{"compound": "L21 Ni₂TaAl", "system": "r2SCAN structure", "method": "r2SCAN + Boltzmann transport with a constant mean free path", "remark": "this method missed its lab check; the lattice has imaginary phonons at 295 K in one or more functionals", "weak-field ordinary Hall coefficient at 295 K [×10⁻¹⁰ m³/C]": 2.80}
{"compound": "slab model of the monoclinic Hf₀.₅Zr₀.₅O₂ (-101) surface (P21/c, free-standing, 8 cation layers)", "system": "Hf and Zr in alternate planes, with 1 × (O replaced by 2 F) on each face per 35 Å² cell", "method": "one-shot HSE06 on r2SCAN+rVV10 orbitals and geometries", "remark": "this method missed its lab check; the k-mesh can miss a band edge", "ionization energy (IE) from the bulk VBM to the mean vacuum level of the two faces [eV]": 9.39}
{"compound": "benzaldehyde adsorbed on bare θ-TaN(0001), ending in Ta", "system": "coverage 1.12 per nm², intact", "method": "vdW-DF2", "remark": "the same calculation in r2SCAN+rVV10 missed its lab check; the surface is metastable, as it has a lower form", "electronic adsorption energy ΔE_ads, exothermic negative [eV]": -3.12}
{"compound": "gas-phase dissociative electron attachment e⁻ + RuMeCl3 → RuMeCl2 + Cl⁻", "method": "ωB97M-V//ωB97X-D3(BJ)", "remark": "not checked against measurements; a ground state's spin is unsure", "0 K thermochemical threshold energy [eV]": -1.09}
{"compound": "adsorbed N atom on Mo(110)", "method": "r2SCAN+rVV10//rev-vdW-DF2", "remark": "the same calculation in rev-vdW-DF2 missed its lab check", "formation energy with NH₃(g) and H₂(g) as reference states [eV]": -0.95}
{"compound": "the gas-phase insertion TiBr4 + SiH2 → Ti(SiH2Br)Br3", "method": "PW6B95-D3(BJ)//ωB97X-D3(BJ)", "remark": "the same calculation in ωB97M-V missed its lab check on transition metals' reaction enthalpies", "H(products) − H(reactants) at 298 K [kJ/mol]": -165.1}
{"compound": "an adlayer of atomic Al on Ir(100)", "system": "1.19 nm² cell", "method": "rev-vdW-DF2", "Φ at 6.7 adsorbates per nm² [eV]": 3.72, "average net Bader charge on each adsorbate at 6.7 nm^-2 [e]": 1.46, "Φ at 8.4 adsorbates per nm² [eV]": 4.09, "average net Bader charge on each adsorbate at 8.4 nm^-2 [e]": 1.40, "Φ at 10.1 adsorbates per nm² [eV]": 4.42, "average net Bader charge on each adsorbate at 10.1 nm^-2 [e]": 1.35}
{"compound": "amorphous mixed oxide of indium, gallium and zinc in the atomic proportions 2:1:3", "system": "In atom (neighbours O at 2.13, 2.14, 2.21 and 2.23 Å; nearest metal Zn at 3.04 Å; 2.05 Å from the defect) with the most spin in its sphere at an O vacancy (charge +1; the missing O was bonded to 2 In and 2 Zn; nearest metals Zn at 2.0 Å, In at 2.0 Å, In at 2.4 Å, Zn at 2.8 Å and In at 3.4 Å)", "method": "LAK on r2SCAN geometries", "remark": "a learned potential made the glass; it may ionize in a larger cell; this form is never the stable one in HSE06", "s-channel spin population in the atom's projector augmented-wave sphere [electrons]": 0.142, "p-orbital spin population in the atom's PAW sphere [electrons]": 0.070, "on-site d spin population (PAW sphere) [electrons]": 0.001}
{"compound": "Gd-doped tetragonal (P42/nmc) Hf₀.₅Zr₀.₅O₂ with Gd on 12.5% of cation sites and compensating vacancies on 3.12% of O sites", "system": "clamped to the polar phase's (111) plane at +2% biaxial strain, in its own lowest orientation, one quasi-random Hf14Zr14Gd4O62 cell", "method": "r2SCAN", "remark": "the same calculation in r2SCAN+rVV10 missed its lab check; the tetragonal cell is distorted, and is tetragonal only on average; linear only in small fields", "average clamped static dielectric constant": 40.5, "out-of-plane static dielectric constant (constant strain, fourfold axis ~55° from the surface normal)": 27.3, "smallest principal static relative permittivity, strain-clamped": 25.6, "second-largest principal static permittivity at constant strain": 29.3, "highest principal component of the static clamped-strain permittivity": 66.5}
{"compound": "the gas-phase dissociative ionization e⁻ + GaMe2(OEt) → GaMe2 + OEt⁺ (rearranged) + 2 e⁻", "method": "PBE0-D3(BJ)//ωB97X-D3(BJ)", "remark": "not checked against measurements", "0 K thermochemical threshold energy [eV]": 10.24}
{"compound": "one Pd atom on defect-free freestanding single-layer 1H-MoS₂", "method": "r2SCAN+rVV10", "remark": "not checked against measurements; the top is a crossing of two electronic states; assumes that the spin changes freely", "out-of-plane migration barrier through the layer from the landing site [eV]": 5.62}
{"compound": "clean Rh(111) surface", "system": "Si atom (in C4H13NSi2; bonded to N and C, and to 3 Rh of the surface) of reacted SiMe3(NHSiMe3) (split into C4H13NSi2 (on Rh) and 2 × CH3 (on Rh)), coverage 1.01 per nm²", "method": "r2SCAN ΔSCF on r2SCAN+rVV10 geometries", "remark": "its lab check passed, but had no case like this; other products may be lower", "Fermi-referenced Si 2p3/2 XPS binding energy calibrated to a single measured peak [eV]": 100.02}
{"compound": "HCl on clean Si(111)-(2×2) with adatoms and rest atoms", "system": "coverage 0.65 per nm², reacted: split into Cl (on Si) and H (on Si), 1 Cl-H bond opened", "method": "ωB97M-V//r2SCAN+rVV10", "remark": "the same calculation in r2SCAN+rVV10 missed its lab check; other products may be lower", "E_ads for reactive adsorption from the gas phase (negative if exothermic) [eV]": -2.87}
{"compound": "H₃O⁺-assisted hydrolysis of SiF₃–OSiH₃ (a cluster mimicking SiO₂) at the Si–O bond in water", "system": "3 further explicit waters, etchant at 1 mol/L, associative path", "method": "ωB97M-V/C-PCM//B3LYP-D4", "remark": "this method missed its lab check; probably too high, as the hydronium must stay beside the bond", "Gibbs free energy of the third intermediate (adduct) relative to the separated reactants at 25 °C [kJ/mol]": 70.3, "ΔG‡ of TS4 (Si–O bond scission) measured from the separated reactants at 25 °C [kJ/mol]": 75.4, "ΔG of the product complex vs. separated reactants (25 °C) [kJ/mol]": 65.6}
{"compound": "the gas-phase dissociative ionization e⁻ + IrCl2Br2 → IrCl2Br + Br⁺ + 2 e⁻", "method": "PBE0-D3(BJ)//ωB97X-D3(BJ)", "remark": "not checked against measurements; a ground state's spin is unsure", "0 K thermochemical threshold energy [eV]": 13.56}
{"compound": "GaN", "system": "Fᵢ-Fᵢ associate, charge -1, spin 1/2, about Cs symmetry, nucleus: Ga with 4 N at 1.96 to 1.97 Å, 1.96 Å from the atom with the most spin", "method": "PBEsol on HSE06 geometries", "⁶⁹Ga quadrupole coupling constant [MHz]": 18.5, "spin density integrated over the atom's Voronoi cell [electrons]": -0.004}
{"compound": "gas-phase dissociative electron attachment e⁻ + MoEt → Mo + C2H5⁻", "method": "r2SCAN-D4//ωB97X-D3(BJ)", "remark": "not checked against measurements", "0 K thermochemical threshold energy [eV]": 2.18}
{"compound": "NEt3 adsorbed on Ru(0001), with a full layer of H in fcc hollows", "system": "coverage 0.99 per nm², intact", "method": "r2SCAN+rVV10", "remark": "at best metastable, as a reacted form is lower in r2SCAN+rVV10", "surface deformation energy [eV]": 0.01, "E(adsorbate in adsorbed geometry) − E(relaxed free adsorbate) [eV]": 0.09, "interaction energy of the strained adsorbate and surface in the distortion/interaction analysis [eV]": -0.78, "non-local van der Waals contribution to the adsorption energy [eV]": -0.55}
{"compound": "substitutional F on the O site in amorphous In-Ga-O (In:Ga = 1:2)", "system": "at an O site originally bonded to Ga at 1.88 Å, Ga at 1.94 Å, Ga at 2.03 Å, Ga at 2.07 Å, Fermi level at the conduction band minimum, against ½F2 and ½O2", "method": "HISS", "remark": "a learned potential made the glass; not checked against measurements; one site in one model; includes a lasting rearrangement of the glass", "E_f (q = -1) [eV]": 0.59}
{"compound": "gaseous SiMe3(SH)⁺", "system": "doublet, cation of: trimethyl(sulfanyl)silane", "method": "ωB97X-D3(BJ)", "minimum Si–C distance between central atom and ligand [Å]": 1.842, "largest Si–C separation between centre and ligand [Å]": 1.849, "distance between Si and S [Å]": 2.309, "C–Si–C interatomic angle [°]": 116, "smallest C–Si–S bond angle [°]": 101, "largest ∠C–Si–S [°]": 102}
{"compound": "monoclinic ZrO2", "space_group": "P21/c", "system": "Se on O's site, on the 4e site with 3 Zr + 1 O neighbours at a mean 2.21 Å", "method": "r2SCAN", "net atomic charge of Se from Bader analysis, defect charge state +6 [e]": 1.94, "net atomic charge of Se from Bader analysis, defect charge state +4 [e]": 0.90, "net atomic charge of Se from Bader analysis, defect charge state +2 [e]": -0.08, "net atomic charge of Se from Bader analysis, defect charge state 0 [e]": -1.03, "net atomic charge of Se from Bader analysis, defect charge state -2 [e]": -1.16}
{"compound": "CoCp(CO)2 adsorbed on Si0.5Ge0.5(100)-(2×1), with one H on each dimer atom", "system": "coverage 0.82 per nm², intact", "method": "r2SCAN+rVV10", "remark": "not checked against measurements; one random arrangement of the alloy", "electronic adsorption energy ΔE_ads, exothermic negative [eV]": -0.44}
{"compound": "PH₂* → PH* + H* on the Si-terminated tetragonal MoSi₂(112) surface", "method": "r2SCAN+rVV10//rev-vdW-DF2", "remark": "not checked against measurements", "reaction energy with each species adsorbed separately [eV]": -0.56}
{"compound": "interstitial O in amorphous In-Zn oxide (In:Zn = 5:1)", "system": "at a site where it rests at charge 0 as a peroxide ion, with O bonded to In at 2.26 Å, In at 2.33 Å, and O bonded to Zn at 2.06 Å, In at 2.29 Å, In at 2.36 Å", "method": "r2SCAN", "remark": "a learned potential made the glass; not checked against measurements, and a related check on crystals missed; one site in one model", "charge-state transition level (0/2−) referenced to the VBM [eV]": 0.45}